{"formula": "ScZr2Ag6", "sg": "R-3m", "xc": "r2SCAN", "average atomic basin volume of scandium from Bader analysis [Å^3]": 12.2, "average atomic basin volume of zirconium from Bader analysis [Å^3]": 16.5, "average atomic basin volume of silver from Bader analysis [Å^3]": 20.6}
{"formula": "CuZnAs₂O₇", "sg": "P2₁/c, monoclinic", "xc": "r2SCAN+U", "average atomic basin volume of copper from Bader analysis [Å^3]": 10.4, "average atomic basin volume of zinc from Bader analysis [Å^3]": 9.3, "average atomic basin volume of arsenic from Bader analysis [Å^3]": 7.5, "average atomic basin volume of oxygen from Bader analysis [Å^3]": 14.0}
{"formula": "NiZnSn intermetallic", "sg": "P4/nmm, tetragonal", "xc": "r2SCAN", "average atomic basin volume of nickel from Bader analysis [Å^3]": 13.1, "average atomic basin volume of zinc from Bader analysis [Å^3]": 14.2, "average atomic basin volume of tin from Bader analysis [Å^3]": 21.8}
{"formula": "C₂₄H₄₀N₂Si₂", "sg": "P1̄, triclinic", "xc": "r2SCAN+rVV10", "average atomic basin volume of nitrogen from Bader analysis [Å^3]": 16.2, "average atomic basin volume of hydrogen from Bader analysis [Å^3]": 7.3, "average atomic basin volume of silicon from Bader analysis [Å^3]": 4.6, "average atomic basin volume of carbon from Bader analysis [Å^3]": 10.7}